Simulation summary

We ran r²SCAN+rVV10 on the reaction N-H* + AlMe2(OiPr) → N-AlMe(OiPr)* + CH4 (first ligand exchange) on Si(100)-(2×1), with one NH2 and one H on each dimer, and every NH2 on the same side of the row (1.18 nm² cell) and found that its ZPE contribution to E$_a$ (from the adsorbed state) is -0.13 eV, its ZPE correction to the TS energy (relative to separated reactants) is -0.06 eV, its ZPE(adsorbed pre-reaction complex) − ZPE(separated reactants) is 0.07 eV and its zero-point energy correction to the reaction energy (separated reactants to separated products) is 0.00 eV.

When the etch step (*O)3Si(OH) + H2O(g) + NH3(g) → (*O)2Si(OH)2 + *OH + NH3(g) (H2O breaking the Si-O back bond, with NH3 as the proton's relay) on α-cristobalite SiO2(101) with 4.9 single silanols per nm² (1.63 nm² cell) is calculated with r²SCAN+rVV10, the zero-point vibrational energy (ZPVE) correction to the barrier height from the adsorbed state is -0.02 eV, the zero-point energy correction to the TS energy with respect to the isolated reactants is 0.17 eV, the zero-point correction ΔE$_{ZPE}$ to the adsorption energy of the co-adsorbed reactant pair is 0.18 eV and the zero-point energy correction to the reaction energy from separated reactants to separated products is 0.12 eV.